Computed values

formula  space group  case  theory  remark  result
ordered Cu$_{2}$GeTe$_{2.5}$Se$_{0.5}$  P1, triclinic  -  MACE-MPA-0 (machine-learned potential)  -  shear sound speed (polycrystalline) 1.693 km s⁻¹; Debye temperature Θ$_{D}$ from the average sound velocity 188.8 K
Tl$_{2}$ZrBr$_{6}$  -  slab cut parallel to the (001) plane, thickness ≈ 12 Å, indices referred to the ordered cell, Cl substituted for the outermost Br  r2SCAN  -  electron affinity χ 3.93 eV
GaAl$_{5}$As$_{4}$Sb$_{2}$  P3m1, trigonal  V$_{\mathrm{Sb}}$ (q = 0) (site 1 of 2), 48-atom host supercell, chemical potentials taken from the elemental phases  MACE-MPA-0 (machine-learned potential)  -  formation enthalpy 2.21 eV
CoAl$_{12}$  Im-3, cubic  (001) facet, 11.1-Å-thick slab  r2SCAN  doubtful: the k-mesh, or the interpolation on it, may be too coarse  mean density of states in a window of roughly ±0.2 eV centred on E$_{F}$ 0.383 states/eV per atom
ordered Mg$_{0.5}$Hg$_{0.5}$Se  Cm, monoclinic  (010) facet, 8.6-Å-thick slab  PBEsol  -  electron affinity χ 4.42 eV
Zr$_{3}$Al$_{2}$O  P4$_{1}$32, cubic  S$_{\mathrm{O}}$, 1 in every 4 substituted  r2SCAN  -  mean density of states in a window of roughly ±0.4 eV centred on E$_{F}$ 0.465 states/eV per atom
RhPd$_{2}$Cu$_{5}$  I4/mmm, tetragonal  (100) facet, 3.8-Å-thick slab  PBEsol  -  calculated bandgap 0.00 eV
MgCu$_{5}$  -  slab cut parallel to the (110) plane, ~10 Å slab cut parallel to {311} of the cubic parent structure, with Pd occupying the outermost Cu sites  HSE06  -  calculated bandgap 0.00 eV